Computed values

Mn2Fe4GeGa [Amm2] by DFT (PBEsol) -> density of states within about 0.4 eV of the Fermi level 0.931 states/eV per atom, spin polarisation near the Fermi level 3.17 %, largest spin moment on one atom 1.894 μB, energy of mixing from Mn6GeGa and Fe6GeGa in the Amm2 structure -7.223 meV/atom
Sc$_4$Ge$_3$ (scandium germanide) [I-43d] by HISS -> density of states within about 0.4 eV of the Fermi level 0.381 states/eV per atom, shear modulus (Hill average) 60.73 GPa, Young's modulus (Hill average) 149.2 GPa, elastic constant C11 194.8 GPa, elastic constant C12 40.11 GPa, elastic constant C44 51.62 GPa
Zr2Ta4Mo2Si3Ge [C2] by DFT (PBEsol) -> density of states within about 0.4 eV of the Fermi level 0.690 states/eV per atom, energy of mixing from ZrTa2MoSi2 and ZrTa2MoGe2 in the Fmm2 structure 0.688 meV/atom
TaSe3 [P21/m], Au substituting for Ta (site 1 of 2), 1 in 12 by optB88-vdW -> density of states within about 0.4 eV of the Fermi level 0.276 states/eV per atom
Ta$_3$W$_3$C$_2$N$_4$ [P3m1], O-on-N substitution (site 3 of 4), on 1 of 16 sublattice sites by DFT (r2SCAN) -> density of states within about 0.4 eV of the Fermi level 0.229 states/eV per atom
Sc$_{10}$In$_3$Te$_3$ (scandium indium telluride) [P-62m] by HSE12s -> density of states within about 0.4 eV of the Fermi level 0.610 states/eV per atom
In-Al compound In$_7$Al [Fm-3m], neutral missing In atom (next to 12 In), supercell of 32 atoms by r²SCAN+SOC (remark: doubtful) -> density of states within about 0.4 eV of the Fermi level 0.521 states/eV per atom
SrMg2PtGe [I4mm] by optB86b-vdW -> density of states within about 0.4 eV of the Fermi level 0.456 states/eV per atom